Simulation summary

compound; case; theory; ε(1+/0) − Ev [eV]
bixbyite indium(III) oxide; Zr(In)-Mg(In) associate; r²SCAN; -0.06